{"formula": "Se-site-doped ZnSe (F-43m) with 6.9×10²⁰ N atoms per cm³ (3.12% of that sublattice)", "case": "regular array of uncharged dopant atoms, r2SCAN-optimized cell of the undoped host, site point group -43m", "xc": "r²SCAN", "remark": "not checked against measurements", "mean radius R_1 of the first coordination shell of N [Å]": 1.970, "displacement of the N atom from its ideal lattice site [Å]": 0.00, "average bond length of the replaced host atom before doping [Å]": 2.454}